## Hf2 Pd1 Sb3 [P-4m2, No. 115], relaxed using the r2SCAN functional
HSE06 hybrid DFT results
⟨v$_F$⟩: 7.38 ×10⁵ m/s

## D024 HfPt$_3$ [P6$_3$/mmc, No. 194], relaxed using the r2SCAN functional
LAK results
⟨v$_F$⟩: 6.24 ×10⁵ m/s

## Sr2Pd [Pnma], r2SCAN structure, axes b < a < c
r2SCAN meta-GGA results
⟨v$_F$⟩: 4.09 ×10⁵ m/s

## B2 YAu [Pm-3m, No. 221], relaxed using the r2SCAN functional
r2SCAN meta-GGA results
⟨v$_F$⟩: 7.60 ×10⁵ m/s

## AgMo6S8 [R-3], r2SCAN structure
HSE06 hybrid DFT results
⟨v$_F$⟩: 2.57 ×10⁵ m/s

## B13C2 [R-3m], r2SCAN structure
HSE06 hybrid DFT results
⟨v$_F$⟩: 4.37 ×10⁵ m/s

## Li13 Sn5 [P-3m1, No. 164], relaxed using the r2SCAN functional
HSE06 hybrid DFT results
⟨v$_F$⟩: 8.77 ×10⁵ m/s

## Mo1 Ni1 P2 [P6$_3$/mmc, No. 194], relaxed using the r2SCAN functional
HSE06 hybrid DFT results
⟨v$_F$⟩: 5.56 ×10⁵ m/s

## In3 Pt2 [P-3m1, No. 164], relaxed using the r2SCAN functional
r2SCAN meta-GGA results
⟨v$_F$⟩: 11.0 ×10⁵ m/s

## Ir2Al9 [P21/c], r2SCAN structure, axes a < b < c
HSE06 hybrid DFT results
⟨v$_F$⟩: 6.44 ×10⁵ m/s

## Hf5Si3 [P63/mcm], r2SCAN structure
HSE06 hybrid DFT results
⟨v$_F$⟩: 5.25 ×10⁵ m/s

## In3 La1 [Pm-3m, No. 221], relaxed using the r2SCAN functional
HSE06 hybrid DFT results
⟨v$_F$⟩: 9.73 ×10⁵ m/s

## Mg2 Pd1 Sr1 [Cmcm, No. 63], r²SCAN meta-GGA geometry, axes labelled b, c, a from longest to shortest
r²SCAN+SOC results
⟨v$_F$⟩: 6.45 ×10⁵ m/s

## B1 Ba1 Pd4 [Pnma, No. 62], after r2SCAN structural relaxation, unit cell with b < a < c
r2SCAN meta-GGA results
⟨v$_F$⟩: 5.01 ×10⁵ m/s

## In1 Ni2 Ti2 [P4$_2$/mnm, No. 136], relaxed using the r2SCAN functional
LAK results
⟨v$_F$⟩: 3.15 ×10⁵ m/s

## Ge1 Rh1 Sc1 [Pnma, No. 62], after r2SCAN structural relaxation, unit cell with b < a < c
r2SCAN meta-GGA results
⟨v$_F$⟩: 3.81 ×10⁵ m/s